Calculations on A15 Cr$_3$Si with B3LYP (remark: in its own antiferromagnetic order) yield a net spin moment of 0.00 μB per atom.